Formula; System; Theory; Remark; Result
otherwise hydrogen-covered (0001) face of 4H-SiC with bilayer steps; "reaction BH2* → BH* + H* (decomposition of an adsorbed fragment; the group's H moves to a surface C atom that is two bonds from its site) at two neighbouring atoms of a step's edge (C-BH2 and bare C), 2.62 nm² cell"; r²SCAN+rVV10; "not checked against measurements; other bonds change too"; reaction energy -0.62 eV
elementary step AlBr2* + * → AlBr* + Br* on W(110); -; RPBE//rev-vdW-DF2; "this method puts whole depositions too far uphill; a bond is so stretched that an adsorbate may be little more than its pieces"; reaction energy (each species adsorbed separately) -0.43 eV
reaction Ru(tmm)* + O* → Ru(CH2C(CH)CH2)* + OH* on Ru(0001); tmm: trimethylenemethane; RPBE//rev-vdW-DF2; this method puts whole depositions too far uphill; reaction energy (each species adsorbed separately) 0.27 eV
clean TiN(100) surface; "reaction [C4H9S]* + MoO2Br2 → Br* + [C4H9S]MoO2Br at a full inhibitor layer of butanethiol (bound by BuSH → C4H9S* + ½ H2; 5.6 per nm²), 1.78 nm² cell"; optB88-vdW//r²SCAN+rVV10; "not checked against measurements; other bonds change too; the reference layer relaxed to a lower form"; reaction energy (from the separated reactants to the separated products) 0.93 eV
the reaction HCOOH* → HCOO* + H* on Mo(110); -; rev-vdW-DF2; not checked against measurements; reaction energy (each species adsorbed separately) -1.14 eV
clean NiAl(110) surface; "reaction [C6H6N]* + MoCl5 → Cl* + [C6H6N]MoCl4 at a full inhibitor layer of aniline (bound by aniline → C6H6N* + ½ H2; 4.3 per nm²), 0.92 nm² cell"; rev-vdW-DF2//r²SCAN+rVV10; "not checked against measurements; other bonds change too"; "reaction energy (from the separated reactants to the adsorbed products) -1.34 eV; reaction energy (from the separated reactants to the separated products) -0.38 eV"
loss of one H atom from adsorbed CHCHC to the surface, forming CCHC* and H*, on Al-terminated Al3Ti(110); -; r²SCAN+rVV10//rev-vdW-DF2; not checked against measurements; reaction energy (each species adsorbed separately) 0.29 eV
dissociation of adsorbed Al(C2H5)(CH3O) into adsorbed Al(C2H5) and CH3O on the Al-terminated Al3Ta(110) surface; -; RPBE//rev-vdW-DF2; this method puts whole depositions too far uphill; reaction energy (each species adsorbed separately) 0.58 eV